| Compound | Space group | Functional | Spectral width of the indefinite-permittivity range [eV] | Interband ε2 averaged over 800–2500 nm |
|---|---|---|---|---|
| tetragonal Y4Ag3Sn | I4/mmm | DFT (r2SCAN) | 0.00 | 25 |
| trigonal NiSe2 | P-3m1 | r2SCAN+rVV10 | 0.00 | 34 |
| tetragonal HoOs2Si2 | I4/mmm | DFT (r2SCAN) | 0.00 | 25 |
| tetragonal Hf2NbIr | P4/mmm | DFT (r2SCAN) | 0.00 | 48 |